DFT results

| compound | method | remark | ΔH‡_298K for a single step [kJ mol⁻¹] |
|---|---|---|---|
| gas-phase reaction Zr(NMe2)3(NiPr2) → ZrH(NMe2)3 + iPrN=CMe2 | r2SCAN-D4//PBE0-D3(BJ) | not checked against measurements; the saddle lies below the separated products | 146.2 |
| the gas-phase reaction BH2(OiPr) → BH + iPrOH | ωB97M(2)//PBE0-D3(BJ) | not checked against measurements; the saddle lies below the separated products | 461.8 |